Crystal; Symmetry; Case; Functional; Remark; Result
CNTi2; No. 156; -; vdW-DF3-opt2; -; density of states within about 0.4 eV of the Fermi energy 0.317 states/eV per atom
Co5FeGa2; No. 139; gallium-site lithium, substitution level 1/8; PET-OMat-S (machine-learned potential); -; substitution energy E_sub 0.45 eV
Sc5Ge2Te2; Cmce; Sn substituting for Ge, 1 in 8; r²SCAN; -; "a-axis length 14.33 Å; cell parameter along the b axis 7.448 Å; unit-cell parameter c 7.463 Å; mean dopant-site bond length (CN = 9) 2.931 Å; ΔV/V (per-atom volumes) 1.098 %"
Ga2AlB2P5; Cm; S substituting for P (site 5 of 5), 6.67% S; HSE06; -; "theoretical widest gap in the density of states around E_F 1.234 eV; theoretical energy separation between the highest filled and lowest empty states 0.000 eV"
CsMo2O8V; -; thin film exposing the (10-10) face, ~15 Å thick, outermost Mo replaced by Cr; HSE06; doubtful; electron affinity χ 4.75 eV
CoMo2Ni2Si4; No. 164; -; HSEsol; -; density of states within about 0.2 eV of the Fermi energy 0.424 states/eV per atom
S2Ta; No. 12; -; HSE06+D3(BJ); -; theoretical bandgap energy 0.00 eV
ZrPdSi; P-62m; (10-10) surface, 22.8 Å film; PBEsol; -; work function 3.35 eV